formula, space group, theory, remark, result
KLiCdS2, I-4m2, PET-MAD-S 1.6 (machine-learned potential), -, formation energy per atom -1.25 eV/atom
Y2PdCd, P4/mmm, BEEF-vdW, -, volume 24.3 A^3/atom
SrAlSn3, I4mm, rev-vdW-DF2, doubtful: this method may have relaxed the cell to another structure than the given one, formation energy per atom -0.25 eV/atom
ordered Rb2S0.5Se0.5, P4/mmm, DFT-PBEsol, -, compression modulus 17 GPa